Simulation summary

amorphous InGaZnO4 of low density (5.53 g/cm³), In atom (bonded to 5 O at 2.04 to 2.24 Å), defect-free, quenched sample 4 / r²SCAN with semicore states (remark: such values missed their lab check, which had only other elements; a learned potential made the glass; the sign means little, as η is near 1) / ¹¹⁵In quadrupole coupling C_Q (eQV_zz/h) 423 MHz